* V5RhGa2 in P-4m2: SOGGA (remark: doubtful: it includes the strain energy of another functional's geometry) energy of formation -0.4 eV/atom
* Pt1 Ta1 Zn2 in #99: HSE12 volume 15 Å³/atom
* Be1 F1 H1 in #24, (100) biaxial strain, ε = -1%: r2SCAN meta-GGA energy relative to the unstrained cell 0.463 meV/atom, mean in-plane stress, positive in tension -0.727 GPa
* B1 Br2 Mg1 O3 Rb1 Zn1 in #146, cell parameters taken from KMgZnBO$_3$Br$_2$: LDA+U theoretical smallest direct gap 4.261 eV